| formula | space group | case | theory | remark | result |
|---|---|---|---|---|---|
| K3PtF | Pm-3m | - | r²SCAN | - | bulk modulus B 25 GPa |
| La2Lu3YMoSb2 | Amm2 | - | r²SCAN | the magnetic order is undecided | magnetization M 0.00 μB per atom |
| La3AsS3 | R3c | (13-41) surface plane | r²SCAN | may be polar | γ_surf 0.89 J/m² |
| Ti16Ru15Sb | Fm-3m | (1 1 1) surface plane | r²SCAN | - | γ_surf 2.53 J/m² |
| TbY3Al8 | R3m | - | r²SCAN | - | heat of formation -0.58 eV atom⁻¹ |
| Ba9Ge3N10 | P63/m | - | HSE06 | - | computed electronic band gap 0.93 eV |
| Sc2(CN2)3 | R-3c | - | G₀W₀@r2SCAN | - | computed minimum direct band gap (G0W0+SOC) 5.66 eV; computed offset of the smallest direct gap above the band gap in G0W0 with SOC 0.07 eV |
| Ti2ZnBi | I4/mmm | - | r²SCAN | - | mass density 7.08 g/cm^3; energy above the convex hull of competing phases 225 meV per atom; E_coh 3.32 eV atom⁻¹; electronic DOS g(EF) 0.57 per eV per atom |
| Mn15FeV4N20 | P4/m | compare: mixture | LDA against the same mixture relaxed again | - | ΔE_LDA vs. competing-phase mixture 63 meV per atom |
| RbB4CN3 | Pccn | - | r²SCAN | - | heat of formation -1.02 eV atom⁻¹ |
| RuTeSe | P213 | - | HSE06 | - | computed lowest direct bandgap 1.34 eV; computed Eg^SOC 1.08 eV |
| TiTaAl2 | P4/mmm | - | OFR2 | - | heat of formation -0.35 eV atom⁻¹ |
| MgCuAl2 | Cmcm | (112) surface | r²SCAN | - | electron work function 4.21 eV |
| Pd2TiIn | Fm-3m | - | r²SCAN | - | heat of formation -0.62 eV atom⁻¹ |
| Ba5PtSe4 | I4/m | - | r2SCAN+rVV10 | - | heat of formation -2.05 eV atom⁻¹ |
| Sr2Al2S5 | Cmcm | (1 1 0) surface plane | r²SCAN | - | ionisation energy 4.42 eV |
| chalcopyrite cadmium tin arsenide | - | - | the study of doping limits (r2SCAN+rVV10, against HSE06's band edges) | - | EF − EV at the p-type doping limit -0.11 eV; n-type pinning energy below the CBM -0.80 eV |
| MgZn2-type HfAl2 | - | (10-13) surface plane | PBEsol | - | γ_surf 1.87 J/m² |
| Zr5Al13Ge2 | I-4 | - | r²SCAN | - | magnetization M 0.00 μB per atom |
| Co3ZnB | Pm-3m | - | r²SCAN | - | mass density 7.61 g/cm^3; E_coh 4.29 eV atom⁻¹; electronic DOS g(EF) 0.299 per eV per atom |
| TiNb4Se10 | Pm | - | r2SCAN+rVV10 | - | mean atomic volume 27.0 Å³/atom |
| CsCo8Ni12N4 | P4/mmm | - | r²SCAN | - | mean atomic volume 13.7 Å³/atom |
| Na2MgAl10O16F2 | P3m1 | - | r²SCAN | - | mass density 2.98 g/cm^3; E_coh 6.03 eV atom⁻¹ |
| Ba4AsTe2Br | I4/mmm | neutral Br vacancy (V(Br)), Br-rich | r2SCAN+rVV10 | - | ΔEf 4.42 eV |